Calculated properties

Within WC, BaScB2O6 (R-3) (remark: doubtful: it includes the strain energy of another functional's geometry) is found to have a formation energy from the elements of -2.8 eV per atom.

Ba3Cu2P4 (C2/m) was studied in DFT (r2SCAN), where its formation energy from the elements equals -0.9 eV per atom.